Simulation summary

Si4TiV(010) [#11], 5.3 Å thick by GGA-PBE → workfunction 4.56 eV
ordered Hf0.5Ti0.5N [#47], C_N (next to 2 Hf and 4 Ti), biaxial ε∥ = +0.5% in (100) ({110} in cubic indices), 1/16 substitution by GGA-PBEsol → density of states within about 0.4 eV of the Fermi energy 0.382 states/eV per atom